First-principles data

Task: estimate the G0W0@ωB97X-D3(BJ)//ωB97X-D3(BJ) result for gaseous Co(MeCp)(C4H6) (name: (butadiene)(methylcyclopentadienyl)cobalt) (remark: not checked against measurements).
Answer: electron binding energy of occupied level 1, numbered downward from the highest with degenerate levels taken together 7.2 eV, electron binding energy of occupied level 2, numbered downward from the highest with degenerate levels taken together 7.5 eV, electron binding energy of occupied level 3, numbered downward from the highest with degenerate levels taken together 8.2 eV, electron binding energy of occupied level 4, numbered downward from the highest with degenerate levels taken together 8.2 eV, electron binding energy of occupied level 5, numbered downward from the highest with degenerate levels taken together 8.6 eV and electron binding energy of occupied level 6, numbered downward from the highest with degenerate levels taken together 9.1 eV

Q: What does G0W0@ωB97X-D3(BJ)//ωB97X-D3(BJ) give for gaseous Mo(CO)(N2) (name: carbonyl(dinitrogen)molybdenum) (remark: not checked against measurements; a ground state's spin is unsure)?
A: The electron binding energy of occupied level 1, numbered downward from the highest with degenerate levels taken together is 6.2 eV, the electron binding energy of occupied level 2, numbered downward from the highest with degenerate levels taken together is 7.2 eV, the electron binding energy of occupied level 3, numbered downward from the highest with degenerate levels taken together is 7.5 eV, the electron binding energy of occupied level 4, numbered downward from the highest with degenerate levels taken together is 7.7 eV, the electron binding energy of occupied level 5, numbered downward from the highest with degenerate levels taken together is 8.1 eV and the electron binding energy of occupied level 6, numbered downward from the highest with degenerate levels taken together is 13.9 eV.